{"formula": "Hf2Te5Se", "sg": "Pm", "xc": "r2SCAN+D3(BJ)", "D(E) averaged from about 0.4 eV below to about 0.4 eV above E_F [states/eV per atom]": 0.239, "largest normal-mode wavenumber at the simulation cell's Brillouin-zone center [1/cm]": 211.0, "mixing enthalpy with respect to P21/m HfSe3 and P21/m HfTe3 [meV atom⁻¹]": 10.09}
{"formula": "RuPb2", "sg": "I4/mcm", "xc": "r2SCAN+SOC", "D(E) averaged from about 0.4 eV below to about 0.4 eV above E_F [states/eV per atom]": 0.834}